LAK ΔSCF on r2SCAN geometries run on amorphous In-Zn-O with In:Zn = 1:3, O atom (neighbours Zn at 1.90 Å (which has 4 O), Zn at 2.01 Å (4 O), Zn at 2.02 Å (4 O), In at 2.08 Å (5 O); 2.39 Å from the defect) at an O vacancy (charge +2; the missing O was bonded to 2 In and 2 Zn; nearest metals Zn at 2.1 Å, Zn at 2.5 Å, In at 2.5 Å, Zn at 2.9 Å and In at 2.9 Å) (remark: not checked against measurements; a learned potential made the glass; includes a lasting rearrangement of the glass; without the cell's charged background, about 0.2 eV higher per unit of positive charge) finished: core-level O 1s binding-energy shift (relative to its element's mean in the defect-free film) = 0.47 eV
HSE06 run on B4 zinc oxide, O-site Se, total magnetic moment 1 μB for q = +1 and 0 μB for q = 0 finished: transition level above valence band (+1/0) = 0.31 eV, transition level below conduction band (+1/0) = 2.23 eV
r2SCAN run on amorphous In-Ga-Zn-O (In:Ga:Zn = 10:1:1), In atom (bonded to 4 O; to 5 O without the defect; 2.50 Å from the defect) at an O vacancy (charge +2; the missing O was bonded to 3 In; nearest metals In at 1.8 Å, In at 2.4 Å, In at 2.5 Å, In at 3.2 Å and In at 3.3 Å) (remark: such values missed their lab check, which had only other elements; a learned potential made the glass) finished: quadrupole coupling C_Q of ¹¹⁵In = -314 MHz, field-gradient asymmetry η = 0.54
TASK on r2SCAN+rVV10 geometries run on w-Al₀.₆₇Sc₀.₃₃N(0001) capacitor (Mo(110) electrodes, shorted, V = 0), 8 cation planes thick, ordered alloy with zigzag chains of the rarer cation, bcc Mo strained to fit the film, single domain, with Ti in place of the metal of the electrode's first plane at its top interface, polarized toward the top interface (remark: the same calculation in HSE06 missed its lab check; an interface reacted) finished: electron barrier (interface that the polarization points away from) = 1.39 eV, electron barrier (interface that the polarization points toward) = 1.14 eV, hole barrier (interface that the polarization points away from) = 2.55 eV, hole barrier (interface that the polarization points toward) = 2.80 eV
r2SCAN with semicore states run on amorphous In-Ga-Zn-O (In:Ga:Zn = 3:1:1), O atom (bonded to 2 In and 1 Ga at 1.91 to 2.15 Å), no defects, quench #5 (remark: such values missed their lab check; a learned potential made the glass) finished: quadrupole coupling C_Q of ¹⁷O = 5.52 MHz
r2SCAN run on diffusion of the pair of substitutional W and a vacancy on Al sites along the Σ5 (310)[001] symmetric tilt grain boundary in CsCl-type RhAl (remark: not checked against measurements) finished: migration barrier (along [1-30]) = 4.54 eV
r2SCAN run on rhombohedral InGaZnO₄ (R3m) with Sc substituting for 11.1% of the Zn (1.4×10²¹ dopants per cm³), layered Ga/Zn ordering, periodically repeated neutral impurities, r2SCAN lattice of the pure host crystal, spin-orbit coupling not included (remark: not checked against measurements) finished: shift of the valence band edge on doping (aligned at the host's cores) = -0.169 eV, spectral weight kept by the valence band edge = 77 %, share of the valence band edge on Sc = 0.6 %, shift of the conduction band edge on doping (aligned at the host's cores) = 0.011 eV, spectral weight kept by the conduction band edge = 99 %, share of the conduction band edge on Sc = 0.7 %
rev-vdW-DF2 run on Al(dmap) adsorbed on Al/Cu-terminated θ-CuAl2(101), dmap: 1-dimethylamino-2-propoxide finished: net Bader charge on the adsorbate = 0.28 e, work function change on adsorption (one adsorbate per 1.41 nm²) = -1.52 eV, highest harmonic wavenumber of the adsorbate = 3033 cm-1